Simulation summary

Si(OSiH₃)₂F–OSiH₃ + H₃O⁺(aq) (Si–O acid hydrolysis, SiO₂ cluster model), with 3 extra explicit water molecules and 1 M etchant, via an associative route | ωB97M-V/C-PCM//B3LYP-D4 (remark: this method missed its lab check; probably too high, as the hydronium must stay beside the bond) | Gibbs free energy barrier at 25 °C (largest rise from the reactants or any preceding minimum): 108.8 kJ/mol | log10 of the reaction rate per bond in 1/s from the Eyring equation at 25 °C with 1 M etchant: -6.3
the aqueous cleavage of the Ge-Si bond of Ge(SiH3)(OH)2-SiH3 (a cluster model of SiGe) by F⁻ with NH4⁺, 3 further explicit waters, etchant at 1 mol/L, its parts already together, associative path | LC-ωPBE-D3(BJ)/SMD//B3LYP-D4 (remark: this method missed its lab check; ωB97M-V's barriers for Ge and SiGe are far above those from measured etch rates) | Gibbs free energy barrier at 25 °C (largest rise from the reactants or any preceding minimum): 145.9 kJ/mol | per-bond log10 TST rate (rate in s⁻¹) for 1 M preassociated etchant at T = 25 °C: -12.8
aqueous cleavage of the Si-O bond of Si(OH)3-OC2H5 (a cluster model of deposited SiO2) by F⁻, with 3 extra explicit water molecules and 1 M etchant, via an associative route | ωB97M-V/C-PCM//B3LYP-D4 (remark: this method missed its lab check) | Gibbs free energy barrier at 25 °C (largest rise from the reactants or any preceding minimum): 66.4 kJ/mol | log10 of the reaction rate per bond in 1/s from the Eyring equation at 25 °C with 1 M etchant: 1.2
the aqueous cleavage of the Ge-Cl bond of Ge(OH)3-Cl by HF2⁻, 3 further explicit waters, etchant at 1 mol/L, associative path | LC-ωPBE-D3(BJ)/SMD//B3LYP-D4 (remark: this method missed its lab check) | Gibbs free energy barrier at 25 °C (largest rise from the reactants or any preceding minimum): 26.7 kJ/mol | log10 of the reaction rate per bond in 1/s from the Eyring equation at 25 °C with 1 M etchant: 8.1